When Sc2PtPd (Fm-3m) is calculated with r2SCAN, the density of electronic states g(E) within roughly 0.4 eV on either side of the Fermi level is 0.604 states/eV per atom. We ran PET-OMAD-S (machine-learned potential) on PbZnCd2SSe3 (Pm) and found that its E_form is -0.50 eV/atom. When TaSn3S6Se2 (Pm) is calculated with rev-vdW-DF2, the power reflection coefficient at 589 nm is 30.04 %, the real refractive index (589 nm) is 3.029, the imaginary part of the refractive index at 589 nm is 1.043, the real refractive index (193 nm) is 1.905 and the imaginary part of the refractive index at 193 nm is 2.502. We ran PBE0 on Zn2SbPI2 (Pm) and found that its median ħω of optical transitions is 5.712 eV. When the Cu3NiCo(11-20) surface (R3m) (7.4 Å thick layer) is calculated with AM05, the density of electronic states g(E) within roughly 0.2 eV on either side of the Fermi level is 0.914 states/eV per atom, the spin polarization around the Fermi energy is -56.84 % and the maximum local spin moment is 1.822 μ_B. When the NbTi3C2N2(11-20) surface (R3m) (6.1 Å thick layer) is calculated with r2SCAN, the E_vac − E_F is 3.56 eV. When RuCo4Ni (Amm2) is calculated with vdW-DF2, the density of electronic states g(E) within roughly 0.2 eV on either side of the Fermi level is 1.259 states/eV per atom, the spin polarization around the Fermi energy is -17.51 % and the maximum local spin moment is 1.641 μ_B. When the neutral Mg vacancy in Zn4LaMg2 (I4/mmm) (28 atoms per supercell) is calculated with rMS-RPBEl, the density of electronic states g(E) within roughly 0.4 eV on either side of the Fermi level is 0.451 states/eV per atom. When the ZnPt5Rh4(101) surface (P4/mmm) (10.8 Å thick layer) is calculated with HISS, the theoretical E_gap is 0.00 eV. When the Pt3Ba2(110) surface (Cmce) (9.7 Å thick layer) is calculated with AM05, the density of electronic states g(E) within roughly 0.2 eV on either side of the Fermi level is 0.399 states/eV per atom. We ran GFN1-xTB (tight binding) on NbMo2SSe5 (Cm) and found that its density of electronic states g(E) within roughly 0.4 eV on either side of the Fermi level is 0.617 states/eV per atom. We ran EAM (force field) on MoW5Ta4 (P4/mmm) (remark: without LO-TO splitting) and found that its maximum zone-center phonon frequency (no LO-TO splitting) is 200 cm-1.